DFT results

At the r2SCAN meta-GGA level, monoclinic Ge2 Mg1 O6 Zn1 [No. 15] (remark: doubtful) shows a hole effective mass mh* harmonically averaged over directions of 2.446 mₑ.
At the GGA-PBEsol level, ScZr3N4 [Pm-3m] shows a calculated density of 6.691 g/cm³, a nearest-neighbor distance averaged over all atoms of 2.265 Å, a lattice parameter a of 4.530 Å and a mean distance between the zirconium site and the 6 closest atoms of 2.265 Å.
At the PET-OMat-S (machine-learned potential) level, tetragonal Fe1 Mn1 Zn4 [No. 123] (remark: without LO-TO splitting) shows a maximum zone-center phonon frequency (no LO-TO splitting) of 231 1/cm.
According to GGA-PBEsol, CsMgI3 [P63/mmc] (remark: without LO-TO splitting) has a maximum zone-center phonon frequency (no LO-TO splitting) of 273 1/cm.
According to GGA-PBEsol, hexagonal Ge2 Ni6 Si1 [No. 189] (+2% biaxial strain in the (0001) plane) has a volume per atom of 11.3 Å^3/atom.
At the GGA-PBEsol level, cubic Ba2 Se6 Ti1 Zr1 [No. 225] shows a volume per atom of 26.4 Å^3/atom.
According to GGA-PBEsol, TiZr4Zn3 [P4/mmm] has a ΔHf of -0.20 eV per atom.
At the GGA-PBEsol level, orthorhombic Al4 As1 N1 P2 [No. 38] shows a compression modulus of 91 GPa.
At the PET-OMat-S (machine-learned potential) level, HgGa4P4Te [R3m] (remark: without LO-TO splitting) shows a maximum zone-center phonon frequency (no LO-TO splitting) of 357 1/cm.
At the optB88-vdW+U level, Mg3Zn2S3Se2 [Cm] (remark: doubtful) shows a hole effective mass mh* harmonically averaged over directions of 0.555 mₑ.
According to HSE06 hybrid DFT, monoclinic In1 Sc1 Se3 [No. 11] has a computed minimum direct band gap of 1.992 eV and a hole effective mass mh* harmonically averaged over directions of 0.400 mₑ.
At the GGA-PBEsol level, monoclinic Ga1 In1 Sb2 [No. 10] shows a volume per atom of 25.7 Å^3/atom.
According to GGA-PBEsol, tetragonal Al2 Hf1 Mg1 [No. 123] has an electronic DOS in a window of about ±0.2 eV centered on the Fermi energy of 0.304 states/eV per atom, an avg. Fermi velocity vF of 7.110 10⁵ m/s, a G_VRH of 70.91 GPa, an aggregate Young's modulus Y (VRH) of 169.8 GPa, a c11 of 174.6 GPa and a c12 of 44.21 GPa.
According to r2SCAN meta-GGA, monoclinic Al1 Ga2 Sb4 Sc1 [No. 12] (remark: without LO-TO splitting) has a maximum zone-center phonon frequency (no LO-TO splitting) of 224 1/cm.
At the HSE06 hybrid DFT level, trigonal C6 Hf2 Ta3 V1 [No. 164] shows an electronic DOS in a window of about ±0.4 eV centered on the Fermi energy of 0.244 states/eV per atom.
According to rVV10, ZrSnS2Te2 [P3m1] (+1.5% uniaxial strain along [11-20]) has a volume per atom of 28.1 Å^3/atom.